ωB97X-D3(BJ) gives gaseous GaMe3(thf)⁺ (doublet, cation of: trimethyl(tetrahydrofuran)gallium) a shortest Ga–C bond length (central atom to ligand) of 1.941 Å, a center-to-ligand d$_{max}$(Ga–C) of 2.412 Å, a Ga–O interatomic distance of 1.988 Å, a θ$_{min}$(C–Ga–C) of 98 °, a largest ∠C–Ga–C of 144 ° and a smallest ∠(C–Ga–O) of 94 °.